formula	case	functional	remark	result
amorphous 2:3:1 indium-gallium-zinc oxide	Ga atom (bonded to 4 O; 3.98 Å from the defect) at interstitial H (charge -1; as H on metal; nearest metals Ga at 1.8 Å, In at 2.0 Å, Ga at 2.8 Å, Ga at 3.0 Å and Ga at 3.2 Å)	LAK on r2SCAN geometries	such values missed their lab check; a learned potential made the glass; usually not the lowest form at this charge	⁷¹Ga NMR quadrupolar coupling parameter C_Q -28.4 MHz
a-InGaZnO4 at a low density of 5.53 g/cm³	Ga atom (bonded to 4 O at 1.82 to 1.85 Å), non-defective cell, melt-quench realization 8	r2SCAN with semicore states	such values missed their lab check; a learned potential made the glass	⁷¹Ga NMR quadrupolar coupling parameter C_Q -8.4 MHz
amorphous 1:3:2 indium-gallium-zinc oxide	Ga atom (bonded to 4 O; 3.66 Å from the defect) at an O vacancy holding two H (charge +2; as one H on metal and a hydroxyl; the missing O was bonded to 2 Ga and 1 Zn; nearest metals Ga at 1.9 Å, Ga at 2.0 Å, Zn at 2.9 Å, Ga at 3.3 Å and Ga at 3.3 Å)	HSE06 on r2SCAN geometries	such values missed their lab check; a learned potential made the glass	⁷¹Ga NMR quadrupolar coupling parameter C_Q -14.7 MHz
non-crystalline Ga2O3	Ga atom (bonded to 4 O; to 5 O without the defect; 3.84 Å from the defect) at an O vacancy (charge +2; the missing O was bonded to 3 Ga; nearest metals Ga at 2.2 Å, Ga at 2.3 Å, Ga at 2.7 Å, Ga at 3.3 Å and Ga at 3.8 Å)	LAK on r2SCAN geometries	such values missed their lab check; a learned potential made the glass; the sign means little, as η is near 1	⁷¹Ga NMR quadrupolar coupling parameter C_Q 14.8 MHz
amorphous Ga-Zn-O with Ga:Zn = 2:1	Ga atom (bonded to 4 O; 3.57 Å from the defect) at an O vacancy (charge 0; the missing O was bonded to 3 Ga; nearest metals Ga at 1.4 Å, Ga at 1.6 Å, Ga at 2.3 Å, Ga at 3.4 Å and Zn at 3.4 Å)	r2SCAN	such values missed their lab check; a learned potential made the glass	⁷¹Ga NMR quadrupolar coupling parameter C_Q -10.3 MHz; electric-field-gradient (EFG) asymmetry η 0.20
amorphous 1:4:1 indium-gallium-zinc oxide	Ga atom (neighbours O at 1.84, 1.85 and 1.87 Å; H at 1.55 Å; nearest metal Zn at 2.94 Å; 1.55 Å from the defect) at interstitial H (charge -1; as H on metal; nearest metals Ga at 1.5 Å, Zn at 1.7 Å, Ga at 2.9 Å, Ga at 3.3 Å and Ga at 3.4 Å)	LAK on r2SCAN geometries	such values missed their lab check; a learned potential made the glass; usually not the lowest form at this charge; the sign means little, as η is near 1	⁷¹Ga NMR quadrupolar coupling parameter C_Q 10.5 MHz; electric-field-gradient (EFG) asymmetry η 0.93
amorphous Ga-Zn-O with Ga:Zn = 5:1	Ga atom (with a share of the trapped electrons; neighbours O at 1.92, 1.92 and 1.93 Å; H at 2.15 Å; nearest metal Ga at 2.44 Å; 1.54 Å from the defect) at an O vacancy holding one H (charge -1; as H on metal; the missing O was bonded to 3 Ga; nearest metals Ga at 1.5 Å, Ga at 1.7 Å, Ga at 1.9 Å, Ga at 3.3 Å and Ga at 3.5 Å)	HSE06 on r2SCAN geometries	such values missed their lab check; a learned potential made the glass; metals trap two of the electrons, and in HSE06 such forms are almost never as stable as charge +1	⁷¹Ga NMR quadrupolar coupling parameter C_Q -31.7 MHz; electric-field-gradient (EFG) asymmetry η 0.09
amorphous 2:2:1 indium-gallium-zinc oxide	Ga atom (bonded to 4 O at 1.85 to 1.89 Å), non-defective cell, melt-quench realization 2	LAK on r2SCAN geometries	such values missed their lab check; a learned potential made the glass	⁷¹Ga NMR quadrupolar coupling parameter C_Q -16.0 MHz
amorphous 1:2:1 indium-gallium-zinc oxide	Ga atom (bonded to 4 O; 3.19 Å from the defect) at interstitial H (charge -1; as a hydroxyl; nearest metals Zn at 2.5 Å, Zn at 2.5 Å, Zn at 2.5 Å, Ga at 3.2 Å and Ga at 3.2 Å)	HSE06 on r2SCAN geometries	such values missed their lab check; a learned potential made the glass; metals trap two of the electrons, and in HSE06 such forms are almost never as stable as charge +1; includes a lasting rearrangement of the glass	⁷¹Ga NMR quadrupolar coupling parameter C_Q 10.9 MHz
amorphous 2:1:2 indium-gallium-zinc oxide	Ga atom (bonded to 5 O at 1.84 to 2.28 Å), non-defective cell, melt-quench realization 4	HSE06 on r2SCAN geometries	such values missed their lab check; a learned potential made the glass	⁷¹Ga NMR quadrupolar coupling parameter C_Q -23.0 MHz
amorphous Ga-Zn-O with Ga:Zn = 1:5	Ga atom (bonded to 4 O; 3.91 Å from the defect) at interstitial H (charge -1; as a hydroxyl; nearest metals Zn at 2.5 Å, Zn at 2.6 Å, Zn at 2.7 Å, Zn at 3.0 Å and Zn at 3.0 Å)	HSE06 on r2SCAN geometries	such values missed their lab check; a learned potential made the glass; it may ionize in a larger cell; metals trap two of the electrons, and in HSE06 such forms are almost never as stable as charge +1	⁷¹Ga NMR quadrupolar coupling parameter C_Q 10.8 MHz
amorphous 2:1:1 indium-gallium-zinc oxide	Ga atom (bonded to 5 O; 3.93 Å from the defect) at an O vacancy (charge +2; the missing O was bonded to 3 In and 1 Zn; nearest metals In at 2.2 Å, In at 2.2 Å, In at 2.4 Å, Zn at 2.9 Å and In at 3.6 Å)	r2SCAN	such values missed their lab check; a learned potential made the glass; includes a lasting rearrangement of the glass	⁷¹Ga NMR quadrupolar coupling parameter C_Q 12.0 MHz; electric-field-gradient (EFG) asymmetry η 0.24
amorphous In-Ga oxide (In:Ga = 1:1)	Ga atom (bonded to 4 O at 1.83 to 1.89 Å), defect-free, quenched sample 3	r2SCAN	such values missed their lab check; a learned potential made the glass	⁷¹Ga NMR quadrupolar coupling parameter C_Q 18.7 MHz; electric-field-gradient (EFG) asymmetry η 0.40
amorphous In-Ga-Zn oxide (In:Ga:Zn = 1:1:2)	Ga atom (bonded to 4 O at 1.83 to 1.89 Å) (the higher in coupling of 2 such), defect-free, quenched sample 4	HSE06 on r2SCAN geometries	such values missed their lab check; a learned potential made the glass	⁷¹Ga NMR quadrupolar coupling parameter C_Q 14.2 MHz
amorphous In-Ga-O with In:Ga = 1:5	Ga atom (bonded to 4 O; 3.64 Å from the defect) at an O vacancy holding two H (charge +2; as one H on metal and a hydroxyl; the missing O was bonded to 3 Ga; nearest metals Ga at 2.0 Å, Ga at 2.2 Å, Ga at 2.6 Å, Ga at 3.2 Å and Ga at 3.4 Å)	LAK on r2SCAN geometries	such values missed their lab check; a learned potential made the glass	⁷¹Ga NMR quadrupolar coupling parameter C_Q 12.6 MHz
amorphous In-Ga-O with In:Ga = 3:1	Ga atom (bonded to 4 O; to 5 O without the defect; 3.23 Å from the defect) at an O vacancy (charge 0; the missing O was bonded to 4 In; nearest metals In at 1.9 Å, In at 2.1 Å, In at 2.3 Å, In at 3.0 Å and Ga at 3.2 Å)	HSE06 on r2SCAN geometries	such values missed their lab check; a learned potential made the glass; it may ionize in a larger cell; the sign means little, as η is near 1	⁷¹Ga NMR quadrupolar coupling parameter C_Q 14.5 MHz
amorphous 4:2:3 indium-gallium-zinc oxide	Ga atom (bonded to 4 O at 1.82 to 1.88 Å), non-defective cell, melt-quench realization 4	r2SCAN	such values missed their lab check; a learned potential made the glass	⁷¹Ga NMR quadrupolar coupling parameter C_Q -14.1 MHz; electric-field-gradient (EFG) asymmetry η 0.58
amorphous Ga-Zn-O with Ga:Zn = 1:1	Ga atom (bonded to 4 O at 1.81 to 1.95 Å), non-defective cell, melt-quench realization 2	HSE06 on r2SCAN geometries	such values missed their lab check; a learned potential made the glass; the sign means little, as η is near 1	⁷¹Ga NMR quadrupolar coupling parameter C_Q -16.9 MHz
amorphous 3:2:1 indium-gallium-zinc oxide	Ga atom (bonded to 4 O; 3.93 Å from the defect) (the higher in coupling of 2 such) at an O vacancy holding one H (charge +1; as H on metal; the missing O was bonded to 3 In and 1 Ga; nearest metals Ga at 2.1 Å, In at 2.2 Å, In at 2.3 Å, In at 2.6 Å and Zn at 3.6 Å)	r2SCAN	such values missed their lab check; a learned potential made the glass	⁷¹Ga NMR quadrupolar coupling parameter C_Q 28.3 MHz; electric-field-gradient (EFG) asymmetry η 0.39
amorphous 1:1:4 indium-gallium-zinc oxide	Ga atom (bonded to 4 O at 1.82 to 1.90 Å), non-defective cell, melt-quench realization 4	HSE06 on r2SCAN geometries	such values missed their lab check; a learned potential made the glass	⁷¹Ga NMR quadrupolar coupling parameter C_Q -19.5 MHz